Calculations on the (010) facet of KNaTl2O2 (potassium sodium thallium oxide) (Cm, no. 8) (thickness t = 5.3 Å) with r2SCAN yield a specific surface energy of 0.42 J/m².
With HISS, we obtain for the (010) surface of AuCuF6 (P21/c) (13.8 Å film) (remark: doubtful: it includes the strain energy of another functional's geometry) a specific surface energy of 0.00 J/m².